Calculated properties

HSEsol run on indium aluminum selenide (InAlSe₃) (space group Cc) finished: calculated band gap E_g = 2.09 eV